First-principles data

Calculations on bonaccordite (BFeNi2O5) (transition: Curie) with HSE06 fit to orders yield a MFA Curie temperature from a fit to magnetic orderings calculated with HSE06 of 292 K and a Curie–Weiss temperature Θ_CW from a spin-model fit to HSE06 energies of magnetic orders of -94 K. Experimentally, BFeNi2O5 (Pbam) has a Curie-Weiss temperature of -832 K.